r²SCAN+SOC run on ZnY6Te3S2 (C2/m, no. 12), tellurium-site phosphorus (P_Te) (site 1 of 2), 1 in 9 (remark: doubtful: it includes the strain energy of another functional's geometry) finished: substitution energy = -0.3 eV
SG4 run on In2Pt3 (P6_3/mmc, no. 194), indium-site tantalum (Ta_In) (site 2 of 3), 1 in 16 (remark: doubtful: it includes the strain energy of another functional's geometry) finished: substitution energy = 0.8 eV
r²SCAN+rVV10 run on skutterudite RhP3, rhodium-site silver (Ag_Rh), 1 in 8 finished: substitution energy = 4.2 eV
mBEEF run on RuSc6P2 (P31m, no. 157), scandium-site titanium (Ti_Sc) (11-fold site), 1 in 18 (remark: doubtful: it includes the strain energy of another functional's geometry) finished: substitution energy = 0.6 eV
PBEsol run on Al3Pt2 (P-3m1, no. 164), aluminum-site iridium (Ir_Al) (11-fold site), 1 in 27 finished: substitution energy = 2.7 eV
r²SCAN+SOC run on Ga3ZnAu4La2 (P-4m2, no. 115), gallium-site indium (In_Ga) (5-fold site), 1 in 12 (remark: doubtful: it includes the strain energy of another functional's geometry) finished: substitution energy = 0.3 eV
r²SCAN+rVV10 run on Mg3HgSe4 (P-43m), As substituting for Se, 1 in 16 (remark: doubtful: it includes the strain energy of another functional's geometry) finished: substitution energy = 2.8 eV
MACE-MPA-0 (machine-learned potential) run on TiMo6Al (Pm-3), Si substituting for Al, 1 in 4 finished: substitution energy = -0.3 eV
PET-MAD-S 1.6 (machine-learned potential) run on Au2PdMg8 (Immm, no. 71), magnesium-site indium (In_Mg) (next to 2 Au, 8 Mg and 2 Pd), 1 in 32 finished: substitution energy = 0.0 eV
PET-OMat-S (machine-learned potential) run on GaTi6C (R-3, no. 148), carbon-site nitrogen (N_C), 1 in 4 finished: substitution energy = -2.1 eV
HSE06 run on Co2ZrY (P4/mmm, no. 123), zirconium-site tungsten (W_Zr), 1 in 8 (remark: doubtful: it includes the strain energy of another functional's geometry) finished: substitution energy = 1.8 eV
LDA run on BaKSb (P6_3/mmc, no. 194), barium-site calcium (Ca_Ba), 1 in 12 (remark: doubtful: it includes the strain energy of another functional's geometry) finished: substitution energy = 0.4 eV
PET-OMat-S (machine-learned potential) run on Al2VTi4C3 (R-3m, no. 166), carbon-site boron (B_C) (next to 3 Ti and 3 V), 1 in 12 finished: substitution energy = 0.8 eV
r2SCAN run on Ga2Zn2MgBa (P-3m1, no. 164), zinc-site aluminum (Al_Zn), 1 in 18 finished: substitution energy = 0.1 eV
HSE06 run on SnSb2Te4 (R-3m, no. 166), antimony-site platinum (Pt_Sb), 1 in 8 (remark: doubtful: it includes the strain energy of another functional's geometry) finished: substitution energy = 0.4 eV
r2SCAN run on KHO (P2_1/c, no. 14), potassium-site sodium (Na_K), 1 in 24 finished: substitution energy = 0.3 eV